DFT results

crystal, space group, functional, remark, ΔH_f [eV atom⁻¹]
rhombohedral Ta₃Nb₃Si₂, R32, DFT (LDA), doubtful: it includes the strain energy of another functional's geometry, -0.35
trigonal TiVS₄, P-3m1, DFT-r2SCAN, doubtful: it includes the strain energy of another functional's geometry, -1.24